r²SCAN+rVV10 run on Sc3Se2S2 in C2/m finished: net magnetic moment μ = 0.00 μB/atom
r²SCANh run on TiCd4Ag8Si3S16 in I-4m2 finished: net magnetic moment μ = 0.00 μB/atom
DFT-r2SCAN run on OsZnO4 in Cmmm finished: net magnetic moment μ = 0.00 μB/atom
DFT-r2SCAN run on Ga5CoLi in P4/mbm finished: net magnetic moment μ = 0.00 μB/atom
DFT-PBEsol run on Cu4TlSe3 in P4/mmm finished: net magnetic moment μ = 0.00 μB/atom
DFT-r2SCAN run on WMo7 in P4/mmm finished: net magnetic moment μ = 0.00 μB/atom
DFT-r2SCAN run on AlCuPt3 in Cmcm finished: net magnetic moment μ = 0.00 μB/atom
r²SCAN+rVV10 run on Y4Ra3O9 in R-3 finished: net magnetic moment μ = 0.00 μB/atom
r²SCAN+rVV10 run on MgCd4Te5 in R3m finished: net magnetic moment μ = 0.00 μB/atom
HSEsol run on NbGe38Sb7I8 in R3 finished: net magnetic moment μ = 0.00 μB/atom
DFT-r2SCAN run on SrCa2As2 in P-3m1 finished: net magnetic moment μ = 0.00 μB/atom
r²SCAN+rVV10 run on Al2SbP in I-42d finished: net magnetic moment μ = 0.00 μB/atom
DFT-PBEsol run on Sn15Pt16MnMg32 in Fmm2 (remark: the magnetic order is undecided) finished: net magnetic moment μ = 0.07 μB/atom
DFT-r2SCAN run on WCaSrBaO6 in Pc finished: net magnetic moment μ = 0.00 μB/atom
r²SCAN+rVV10 run on Ba3Li4Si8 in C2/m finished: net magnetic moment μ = 0.00 μB/atom
r²SCAN+rVV10 run on CuPSe in Pnma finished: net magnetic moment μ = 0.00 μB/atom